DFT results

- Mn2Ge (P63/mmc), dilute Rh solute: r²SCAN (remark: it replaces Mn) heat of solution at saturation 0.20 eV, change of volume 1.1 Å³ per solute atom, solute moment 0.1 μB
- rock salt vanadium nitride (#225), single cobalt impurity atom: r²SCAN (remark: it replaces V) heat of solution at saturation 1.51 eV, change of volume -1.0 Å³ per solute atom, solute moment 2.0 μB
- Ti8ON7 (#225), single gold impurity atom: r²SCAN (remark: it replaces N) heat of solution at saturation 5.58 eV, change of volume 16.3 Å³ per solute atom
- Mg5Pd2 (#194), single gold impurity atom: r²SCAN (remark: it replaces Pd) heat of solution at saturation 0.01 eV, change of volume 4.2 Å³ per solute atom